Computed values

[HSE06-D3(BJ)//r2SCAN+rVV10] NH2/OH/NH-terminated a-Si2N2O (1.7, 3.4 and 3.4 groups/nm², respectively), etch step (*O)SiF3 + HCl(g) → *OH + SiClF3(g) (HCl breaking the last Si-O back bond; once the site has reacted with 2 HF; the site also has a dative bond to *NH2), the Si atom with initial neighbours F 1.64 Å, F 1.64 Å, F 1.67 Å, N 1.75 Å, O 1.77 Å, cleaving its 1.77 Å bond, 1.18 nm² slab cell (remark: r2SCAN+rVV10 missed its lab check on barriers; a higher saddle may lie on the way; a proton is already shared or passed in the adsorbed state; its edge-sharing tetrahedra may be unusually reactive; one patch of a glass that a learned potential made; one site of one small amorphous model; other bonds change too; the reference surface relaxed to a lower form; the surface is metastable, as it has a lower form): activation barrier (from the adsorbed state) = 2.99 eV
[r2SCAN on HSE06 geometries] monoclinic HfO2 (P21/c), F on O's site next to In on Hf's site, charge -1, spin 1/2, on the O site with 3 Hf at a mean 2.08 Å, about C1 symmetry, nucleus: O with 3 Hf at 2.07 to 2.19 Å and 1 In at 2.41 Å, 2.41 Å from the atom with the most spin (remark: this charge is never the stable one): quadrupole coupling eQVzz/h of ¹⁷O = -1.13 MHz, net spin on the atom (in its Voronoi cell) = 0.048 electrons
[r2SCAN on HSE06 geometries] 4H-SiC (No. 186), Al–O defect pair (Al_Si–O_C), 4H polytype, charge 0, spin 1/2, on the hexagonal site of C and the quasi-cubic site of Si, about C1 symmetry, nucleus: Si with 4 C at 1.87 to 1.89 Å, 2.9 Å from the atom with the most spin, the highest in isotropic coupling's size of 3 such (remark: the isotropic part lacks core polarization): isotropic ²⁹Si hyperfine coupling a = -42.1 MHz, axial ²⁹Si hyperfine coupling b (A∥ = a + 2b) = -2.40 MHz
[HSE] wurtzite GaN (No. 186), Mn–H defect pair (Mn_Ga–H_i), charge 0, spin 5/2, about C3v symmetry, nucleus: N with 1 H at 1.01 Å and 3 Ga at 1.95 Å, 2.92 Å from the atom with the most spin: isotropic ¹⁴N hyperfine coupling a = 2.15 MHz, axial ¹⁴N hyperfine coupling b (A∥ = a + 2b) = 0.73 MHz, quadrupole coupling eQVzz/h of ¹⁴N = 1.74 MHz, field-gradient asymmetry η = 0.00, net spin on the atom (in its Voronoi cell) = 0.045 electrons, net s spin on the atom (in its PAW sphere) = 0.004 electrons